Compound  Symmetry  Case  Theory  Result  measured
Mg2CdCaTe4  Cm, no. 8  -  SevenNet-0 (machine-learned potential)  Hill shear modulus 8.78 GPa; Hill-averaged Young's modulus 24.32 GPa; Poisson's ratio (Voigt–Reuss–Hill average) 0.385; longitudinal acoustic velocity (polycrystalline average) 3.447 km/s; transverse acoustic velocity v_T in polycrystalline form 1.493 km/s; elastic-constant Debye temperature T_D 150.0 K  -
InP  R-3m, no. 166  at 12 GPa  revPBE+D3(BJ)  average electron effective mass 0.22 m₀  InP (zincblende, F-43m) at ambient pressure: electron mass 0.077 m_e (300 K)